{"compound": "beta-silicon nitride", "system": "O_N center, N site with 3 Si ligands, mean bond length 1.74 Å, net spin moment 1 μB when the charge is -2 and 0 μB when it is -3, metastable geometry at charge -3", "method": "HSE06", "remark": "it has rearranged away from the named sites; one charge is never the lowest (negative U); such energies were too low in their lab check", "vertical optical ionization energy, electron to the conduction band, initial charge state -3 [eV]": 1.91, "vertical emission energy for recombination of a valence band hole with the defect in charge state -3 [eV]": 3.86}
{"compound": "monoclinic hafnia", "space_group": "No. 14", "system": "vanadium at the hafnium position, net magnetization 1 μB (q = +2), 0 μB (q = +1)", "method": "HSE06", "remark": "the same atoms are lower as another defect; the host also self-traps holes; such energies were too low in their lab check", "vertical photoionization energy for hole emission from charge state +2 [eV]": 1.60}
{"compound": "quartz (silica)", "space_group": "No. 154", "system": "P_Si center, spin magnetic moments of 1 and 0 μB in charge states 0 and -1, respectively, metastable in charge state 0", "method": "HSE06", "remark": "one charge is never the lowest (negative U); such energies were too low in their lab check", "vertical optical ionization energy, electron to the conduction band, initial charge state -1 [eV]": 5.93, "vertical emission energy for recombination of a valence band hole with the defect in charge state -1 [eV]": 1.89, "vertical photoionization energy for hole emission from charge state 0 [eV]": 7.81}
{"compound": "diamond cubic silicon", "system": "Cl_i–Sb_Si pair, spin magnetic moments of 1 and 0 μB in charge states +1 and 0, respectively, metastable in charge state 0", "method": "r2SCAN", "remark": "one charge is never the lowest (negative U); the pair isn't bound at some charges; such energies were too low in their lab check", "vertical optical ionization energy, electron to the conduction band, initial charge state 0 [eV]": 0.49, "vertical emission energy for recombination of a valence band hole with the defect in charge state 0 [eV]": 0.29}
{"compound": "zircon-type hafnium silicate", "system": "Vac_O center, net magnetization 1 μB (q = -1), 0 μB (q = -2)", "method": "r2SCAN", "remark": "one charge is never the lowest (negative U); the spin is unsure; a lower electronic state was found; such energies were too low in their lab check", "vertical optical ionization energy, electron to the conduction band, initial charge state -2 [eV]": 1.51, "vertical emission energy for recombination of a valence band hole with the defect in charge state -2 [eV]": 4.48}
{"compound": "IGZO", "space_group": "No. 10", "system": "Pt_Ga center, no cation disorder, net spin moment per supercell 1 μB in charge state 0 and 0 μB in charge state -1", "method": "r2SCAN", "remark": "such energies were too low in their lab check", "vertical optical ionization energy, electron to the conduction band, initial charge state -1 [eV]": 1.24, "vertical emission energy for recombination of a valence band hole with the defect in charge state -1 [eV]": 0.55}
{"compound": "α-gallium nitride", "system": "N_Ga center, net magnetization 1 μB (q = -1), 2 μB (q = -2)", "method": "HISS", "remark": "the spin is unsure; such values missed their lab check", "vertical optical ionization energy, electron to the conduction band, initial charge state -2 [eV]": 2.16, "vertical emission energy for recombination of a valence band hole with the defect in charge state -2 [eV]": 1.89, "vertical photoionization energy for hole emission from charge state -1 [eV]": 4.04}
{"compound": "monoclinic ZrO2", "space_group": "P21/c", "system": "Rh on Zr's site, net spin 1 μB at charge -4 and 0 μB at charge -5, in a metastable form at charge -5", "method": "r2SCAN", "remark": "one charge is never the lowest (negative U); it has rearranged away from the named sites; one charge would lose its carrier to a band; such energies were too low in their lab check", "vertical optical ionization energy, electron to the conduction band, initial charge state -5 [eV]": 1.31}
{"compound": "beta-Ga2O3", "space_group": "C2/m", "system": "Ag on Ga's site, on the Ga site with 6 O neighbours at a mean 2.00 Å, net spin 0 μB at charge +2 and 1 μB at charge +1", "method": "HISS", "remark": "a lower electronic state was found; the host also self-traps holes; such values missed their lab check", "vertical photoionization energy for hole emission from charge state +2 [eV]": 1.77}
{"compound": "ordered Hf0.5Zr0.5O2", "space_group": "No. 7", "system": "W_Hf center, net magnetization 2 μB (q = -2), 1 μB (q = -3)", "method": "HSE06", "remark": "one charge is never the lowest (negative U); such energies were too low in their lab check", "vertical optical ionization energy, electron to the conduction band, initial charge state -3 [eV]": 1.87}
{"compound": "α-Al2O3", "space_group": "R-3c", "system": "interstitial Co, net spin 0 μB at charge -1 and 1 μB at charge -2", "method": "HISS", "remark": "a lower electronic state was found; such values missed their lab check", "vertical optical ionization energy, electron to the conduction band, initial charge state -2 [eV]": 4.15, "vertical emission energy for recombination of a valence band hole with the defect in charge state -2 [eV]": 5.29}
{"compound": "4H-silicon carbide", "system": "Vac_C–Cl_C pair, C(h)–C(h) pair, M = 1 μB (q = 0), M = 0 μB (q = -1)", "method": "r2SCAN", "remark": "such energies were too low in their lab check", "vertical optical ionization energy, electron to the conduction band, initial charge state -1 [eV]": 0.71, "vertical emission energy for recombination of a valence band hole with the defect in charge state -1 [eV]": 1.90}
{"compound": "zinc-blende SiGe", "space_group": "F-43m", "system": "W on Si's site, an ordered alloy, net spin 2 μB at charge 0 and 1 μB at charge -1", "method": "HSE06", "remark": "the same atoms are lower as another defect; the spin is unsure; such energies were too low in their lab check", "vertical optical ionization energy, electron to the conduction band, initial charge state -1 [eV]": 0.08, "vertical emission energy for recombination of a valence band hole with the defect in charge state -1 [eV]": 1.01}
{"compound": "cubic indium(III) oxide", "system": "Al_In center, In site with 6 O ligands, mean bond length 2.19 Å, net spin moment 1 μB when the charge is +1 and 0 μB when it is 0, metastable geometry at charge 0", "method": "r2SCAN", "remark": "the host also self-traps holes; such energies were too low in their lab check", "vertical photoionization energy for hole emission from charge state +1 [eV]": 1.11}
{"compound": "CuAu-I ordered In0.5Ga0.5As", "space_group": "No. 115", "system": "Vac_In center, net magnetization 2 μB (q = -1), 1 μB (q = -2)", "method": "DD-r2SCAN", "remark": "such values missed their lab check", "vertical optical ionization energy, electron to the conduction band, initial charge state -2 [eV]": 0.27, "vertical emission energy for recombination of a valence band hole with the defect in charge state -2 [eV]": 0.38}
{"compound": "ZB gallium arsenide", "system": "vanadium at the gallium position, net magnetization 2 μB (q = 0), 3 μB (q = -1)", "method": "DD-r2SCAN", "remark": "such values missed their lab check", "vertical optical ionization energy, electron to the conduction band, initial charge state -1 [eV]": 0.30, "vertical emission energy for recombination of a valence band hole with the defect in charge state -1 [eV]": 1.05}